Simulation summary

* freestanding (101)-oriented tetragonal Hf0.5Zr0.5O2 (P42/nmc) thin film with a thickness of 6 cation layers, indexed on a 3.6 × 3.6 × 5.2 Å cell, Hf and Zr in alternate planes, bare, doped with 2 N for O and 1 O vacancy per 45 Å² cell, dopants in the middle layers: r²SCAN on r²SCAN+rVV10 geometries (remark: not checked against measurements; the doped film is only metastable; includes a rearrangement of a face) magnitude of the change on doping in the vacuum-level step 0.30 eV
* m-HfO2 (-111) slab in vacuum (P21/c, 6 cation layers), with 2 H2O taken up on each face, doped with 2 N for O and 1 O vacancy per 44 Å² cell, dopants in the middle layers: LDA on r²SCAN+rVV10 geometries (remark: not checked against measurements; sensitive to the arrangement of H) magnitude of the change on doping in the vacuum-level step 0.27 eV